Calculated properties

ordered Ga0.4Al0.6As0.8Sb0.2 (space group R3m), (11-20) slab, 6.1 Å film by PBEsol → valence band maximum below the vacuum level 5.13 eV
YInGa3Al3N8 (space group Pm) by TPSS (remark: doubtful: it includes the strain energy of another functional's geometry) → alloy formation enthalpy from the Pm parent compounds In2Ga3Al3N8 and Y2Ga3Al3N8 0.694 meV per atom
AsFeSb (space group Pmn21), neutral missing Fe atom, 24-atom cell by RPBE → computed ε(lowest unoccupied) − ε(highest occupied) 0.000 eV
ThGe2 (space group Cmmm), (100) surface, 4.0 Å film by PBEsol → E_surf 1.26 J/m²
BiLiSeTe (space group Pmn21), (1 0 0) slab, 6.7 Å film by PBEsol → CBM depth below vacuum 4.26 eV
tetragonal HfO2, (1 0 0) slab, 10.8 Å film by HSE06@PBE → valence band maximum below the vacuum level 7.06 eV
ordered GaTe0.5Se0.5 (space group Cm), 2D sheet, 1 layer by PBE+D3(BJ) → hole conductivity effective mass (directional harmonic mean) 0.371 m₀
CNb2 (space group P-3m1) by PBEsol → lattice constant a 3.108 Å, length of lattice vector c 4.947 Å [lab value: a = 3.128, c = 4.974 Å (Mo2C type, pseudohexagonal)]